ZrO2 (amorphous), reaction Zr-O + H2 → Zr-H + H-O of one molecule with one Zr-O bond, for one representative 2.02 Å Zr–O bond, attacked Zr coordinated by 7 O, leaving O by 3 Zr, at 107° and 145° to the breaking bond by rev-vdW-DF2 on r2SCAN+rVV10 geometries (remark: not checked against measurements; a learned potential made the glass; the search is unsure in glasses with a metal) => pre-reactive complex energy relative to the separated reactants (free molecule and empty glass) 0.87 eV